Within BSE on r2SCAN, S2N2 in P21/c is found to have a N K-edge linear dichroism of 7.86 Mb and an energy of the first N K-edge peak below the conduction band minimum (BSE) of 2.9 eV.
CaSi7N10 in Pc was studied in BSE on r2SCAN, where its N K-edge linear dichroism equals 2.54 Mb and its energy of the first N K-edge peak below the conduction band minimum (BSE) equals 0.5 eV.
Al6C3N2 in R-3m, no. 166 was studied in BSE on r2SCAN, where its N K-edge linear dichroism equals 1.97 Mb and its energy of the first N K-edge peak below the conduction band minimum (BSE) equals -1.7 eV.